Simulation summary

[GGA-PBEsol] layered hexagonal phase of GaN containing zinc at 25% and tungsten at 8.33% of the cation sites, constrained to stay flat, cell and ions relaxed to zero stress, single Ga32Zn12W4N48 SQS cell (remark: not checked against measurements): a-axis lattice parameter = 3.339 Å, c = 4.756 Å
[LDA] zb-AlN:B,Y with B on 4.17% and Y on 4.17% of cation sites, cell and ions relaxed to zero stress, single Al44B2Y2N48 SQS cell (remark: not checked against measurements): a-axis lattice parameter = 4.347 Å
[r2SCAN+rVV10] Pca2₁ ZrO2 with 6.25% Sc on cation sites and 3.12% Cl on anion sites, cell and ions relaxed to zero stress, single Zr30Sc2O62Cl2 SQS cell (remark: not checked against measurements): a-axis lattice parameter = 5.296 Å, lattice parameter b = 5.086 Å, c = 5.106 Å
[r2SCAN+rVV10] AlN (wurtzite), Ca content 25% and Sn content 25% of cation sites, cell and ions relaxed to zero stress, single Al24Ca12Sn12N48 SQS cell (remark: not checked against measurements): a-axis lattice parameter = 3.370 Å, c = 5.315 Å